Calculated properties

| crystal | space group | case | functional | result |
|---|---|---|---|---|
| SnGe7 | P-4m2 | neutral vacancy on the Ge sublattice (site 3 of 4), 32-atom supercell | r²SCAN | mean radial displacement of the defect's first coordination shell (positive outward) -0.219 Å; largest displacement of a host atom 0.262 Å |
| KP2BiS6 | P21 | - | HSE06 | a 6.711 Å; cell length b 7.709 Å; lattice parameter c 10.03 Å |